Computed values

r²SCAN+rVV10 predicts that a neutral tellurium vacancy defect (Vac_Te) in DyBiTe (P4/nmm, No. 129) (Te-rich) has a formation energy of 2.8 eV.

r²SCAN gives a neutral nitrogen vacancy defect (Vac_N) in ScHfN (P3m1, No. 156) (N-rich) a formation energy of 4.5 eV.

r²SCAN gives a neutral copper vacancy defect (Vac_Cu) in NdCu4Ag (F-43m, No. 216) (Cu-rich) a formation energy of 0.9 eV.

r²SCAN gives a neutral copper vacancy defect (Vac_Cu) in CuSbSe (Pmn21, No. 31) (Cu-rich) a formation energy of 0.4 eV.

r²SCAN+rVV10 gives a neutral selenium vacancy defect (Vac_Se) in K2GeSe3 (P-1, No. 2) (Se-rich) a formation energy of 1.5 eV.

r²SCAN gives a neutral Cu vacancy in Cu2BeGeS4 (I-42m) (Cu-rich) a formation energy of 0.5 eV.

r²SCAN predicts that a neutral S vacancy in Li4Zr3S8 (P4132) (S-rich) has a formation energy of 3.9 eV.

r²SCAN+rVV10 predicts that a neutral tellurium vacancy defect (Vac_Te) in ZnTe (zinc telluride) (F-43m, No. 216) (Te-rich) has a formation energy of 3.6 eV.

r²SCAN+rVV10 gives a neutral magnesium vacancy defect (Vac_Mg) in AgMg2AlSe4 (Pmn21, No. 31) (Mg-rich) a formation energy of 5.2 eV.

r²SCAN predicts that a neutral manganese vacancy defect (Vac_Mn) in L21 Ru2MnGe (Mn-rich) has a formation energy of 2.0 eV.

HSE gives a neutral selenium vacancy defect (Vac_Se) in CsDyCdSe3 (Cmcm, No. 63) (Se-rich) a formation energy of 2.8 eV.

r²SCAN+rVV10 predicts that a neutral silver vacancy defect (Vac_Ag) in AgInTeS (I212121, No. 24) (Ag-rich) has a formation energy of 0.7 eV.

r²SCAN+rVV10 gives a neutral selenium vacancy defect (Va_Se) in Nb2VSe4 (C2/m, No. 12) (Se-rich) a formation energy of 3.9 eV.

r²SCAN+rVV10 predicts that a neutral Zn vacancy in ZnBeO2 (I-42d) (Zn-rich) has a formation energy of 6.2 eV.

r²SCAN gives a neutral zinc vacancy defect (Vac_Zn) in PdZn3 (I4/mmm, No. 139) (Zn-rich) a formation energy of 0.9 eV.

r²SCAN predicts that a neutral nitrogen vacancy defect (Vac_N) in MgAlSiN3 (Cc, No. 9) (N-rich) has a formation energy of 5.6 eV.

r²SCAN+rVV10 predicts that a neutral magnesium vacancy defect (Vac_Mg) in Na2Ba2Mg15 (R-3m, No. 166) (Mg-rich) has a formation energy of 0.9 eV.

r²SCAN+rVV10 gives a neutral cadmium vacancy defect (Vac_Cd) in Na2CdS2 (P3m1, No. 156) (Cd-rich) a formation energy of 2.8 eV.

r²SCAN+U predicts that a neutral oxygen vacancy defect (Vac_O) in LiNbO3-type manganese titanate (O-rich) has a formation energy of 5.9 eV.

r²SCAN gives a neutral oxygen vacancy defect (Va_O) in Sr5V3O13 (P63/m, No. 176) (O-rich) a formation energy of 0.2 eV.

r²SCAN gives a neutral indium vacancy defect (Vac_In) in In4Sn3O12 (P-1, No. 2) (In-rich) a formation energy of 7.8 eV.

r²SCAN gives a neutral copper vacancy defect (Va_Cu) in Ba2Cu3VS6 (C2/c, No. 15) (Cu-rich) a formation energy of 0.8 eV.

r²SCAN+rVV10 gives a neutral cadmium vacancy defect (Vac_Cd) in CdZn2S3 (Cc, No. 9) (Cd-rich) a formation energy of 4.3 eV.

r²SCAN+rVV10 predicts that a neutral germanium vacancy defect (Vac_Ge) in LiBiGe3Te5 (R3m, No. 160) (Ge-rich) has a formation energy of 0.3 eV.